First-principles data

RaCd2P2 in I4/mmm, neutral P vacancy (V_{P}), supercell size: 25 atoms | DFT-HSE06 (remark: doubtful) | net spin magnetic moment per cell 0.254 Bohr magnetons | maximum atom-resolved spin moment 0.009 Bohr magnetons
ThFeH6 in R-3m, substitutional Lu impurity at the Th site (Lu_{Th}), sublattice concentration 1/4 | DFT-r2SCAN | net spin magnetic moment per cell 1 Bohr magnetons | maximum atom-resolved spin moment 0.433 Bohr magnetons